Simulation summary

According to r²SCAN, orthorhombic TaW2 in Cmcm, no. 63 has a crystal density of 18.42 g/cm³, a mean distance to the closest neighbouring atom of 2.732 Å, a lattice constant a of 3.204 Å, a unit cell dimension b of 13.63 Å, a lattice parameter c of 4.530 Å and an average distance from the W site to its 8 nearest neighbors of 2.769 Å.

According to r²SCAN, trigonal TiO2 in P3221, no. 154 has a crystal density of 2.234 g/cm³, a mean distance to the closest neighbouring atom of 1.812 Å, a lattice constant a of 5.720 Å, a lattice parameter c of 6.285 Å and a Ti–neighbour distance averaged over the 4 closest atoms of 1.812 Å. Experimentally, TiO2 (α) has a density of 4.14 g/cm³.